Computed values

| Formula | System | Theory | Remark | Quadrupolar coupling C_Q(²H) [MHz] | Asymmetry parameter η of the electric field gradient tensor |
|---|---|---|---|---|---|
| amorphous In-Ga-Zn-O (In:Ga:Zn = 2:3:1) | H atom (of a hydroxyl; nearest O at 0.974 and 2.01 Å; its O has Zn at 1.97 Å (which has 4 O), In at 2.14 Å (5 O), In at 2.55 Å (6 O)) at interstitial H (charge +1; as a hydroxyl; nearest metals Zn at 2.3 Å, Ga at 2.6 Å, In at 2.6 Å, In at 2.7 Å and Ga at 2.9 Å) | HSE06 on r2SCAN geometries | such values missed their lab check, which had only other elements; a learned potential made the glass | 0.269 | 0.04 |
| In-Zn-O in the amorphous phase (In:Zn at. ratio 2:1) | H atom (of a hydroxyl; nearest O at 0.994 and 1.71 Å; its O has In at 2.11 Å (which has 5 O), In at 2.28 Å (6 O)) at interstitial H (charge +1; as a hydroxyl; nearest metals Zn at 2.5 Å, In at 2.6 Å, In at 2.6 Å, Zn at 2.7 Å and In at 2.8 Å) | r2SCAN | such values missed their lab check, which had only other elements; a learned potential made the glass | 0.205 | 0.06 |